DFT results

monoclinic InBiV<sub>2</sub>O<sub>8</sub> (space group No. 13), (2,2) superlattice | GGA-PBEsol (remark: doubtful: two programs disagree under PBEsol) | optical extinction coefficient at a wavelength of 193 nm: 1.871
Al2SbAs (space group Cmmm), 1 + 1 superlattice | EV93 | optical extinction coefficient at a wavelength of 193 nm: 2.509 | isotropically averaged refractive index n(λ → ∞): 3.050
tetragonal SrCaTi<sub>2</sub>O<sub>6</sub> (space group No. 123), (1,1) superlattice | GGA-PBEsol (remark: doubtful: two programs disagree under PBEsol) | optical extinction coefficient at a wavelength of 193 nm: 0.941